{"formula": "Ge₂MgPdRu", "sg": "I4̄m2", "xc": "DFT (PBEsol)", "mass per unit volume [g/cm3]": 7.367, "mean nearest-neighbor separation [Å]": 2.571, "unit-cell edge length a [Å]": 4.100, "c-axis length [Å]": 10.11, "mean distance d_avg of the 16 nearest atoms from the Mg site [Å]": 3.198}
{"formula": "In₂SnZr₅", "sg": "I4/mmm", "xc": "SevenNet-l3i5 (machine-learned potential)", "wavenumber of the lowest-lying optical phonon at the Brillouin zone centre (negative if imaginary) [1/cm]": 79.82}
{"formula": "Ag2InAlSSe3", "sg": "P1", "xc": "PET-OMAD-S (machine-learned potential)", "volume [Å³/atom]": 24.7}
{"formula": "Cd₃Pb₄S₃Se₄", "sg": "R3m", "xc": "HSE06 hybrid DFT", "calculated band gap Eg [eV]": 1.02}